PBEsol on rescaled r2SCAN geometries predicts that an extra O atom in amorphous Ta75Si25 (mean over cells, most stable site half filled in equilibrium with ideal triplet O2 gas) (remark: not checked against measurements; the glass itself settled at a site, which makes this unsure; a learned potential made the glass) has a common logarithm of the gas pressure p (bar) at 25 °C of -126.1, a common logarithm of the gas pressure p (bar) at 100 °C of -98.8 and a common logarithm of the gas pressure p (bar) at 400 °C of -50.6.
r²SCAN gives a single H atom inserted into amorphous MoN (mean over cells, most stable site half filled in equilibrium with ideal H2 gas) (remark: not checked against measurements; a learned potential made the glass) a common logarithm of the gas pressure p (bar) at 25 °C of -1.6, a common logarithm of the gas pressure p (bar) at 100 °C of 0.1 and a common logarithm of the gas pressure p (bar) at 400 °C of 3.1.